DFT results

r²SCAN gives trigonal Ti2Mn2FeSn (P-3m1) a magnetization M of 0.95 μB/atom.
r2SCAN+U+rVV10 predicts that NiMo2O7 (P-1) has a heat of formation of -1.77 eV per atom.